Formula; Symmetry; Method; Result
VCr2SiC4; P3m1; AM05; volume 10.2 Å³/atom
KCl2F; P4/mmm; LDA; elastic constant C44 -2.67 GPa